DFT results

Compound, Symmetry, Case, Theory, 1064 nm reflectivity contrast between light polarizations [points], Average 400–700 nm optical absorption per particle volume for a small spherical nanoparticle in water [μm² per μm³], Average 700–1350 nm optical absorption per particle volume for a small spherical nanoparticle in water [μm² per μm³], Average interband ε_2 from 800 to 2500 nm
trigonal Na8Ga26N25, "P3m1, #156", "wavelength: 1064, thickness: 10", r2SCAN, 39, 9.7, 33.1, 10.6